First-principles data

Formula & System & Method & Remark & E$_{a}$,fwd [eV] & E$_{a}$,rev [eV] & E$_{FS}$ − E$_{IS}$ [eV] \\
\hline
near-interface Si dangling bond with three O neighbours in SiO$_{2}$/Si(001) (model 3) & 3.6 Å into the amorphous SiO2 from interface 2, total charge 0, reaction: Si-H + H2O → Si-OH + H2 & r2SCAN+rVV10 & one path at one site in one model; not checked against measurements & 1.50 & 2.19 & -0.68 \\
regular C-O bond near the SiO$_{2}$/4H-SiC(1$\bar{1}$00) interface & 0.4 Å into the amorphous SiO2 from interface 1, total charge 0, reaction: C-O + H2 → C-H + H-O & r2SCAN+rVV10 & one path at one site in one model; may include a change elsewhere in the stack; not checked against measurements & 2.39 & 3.94 & -1.56 \\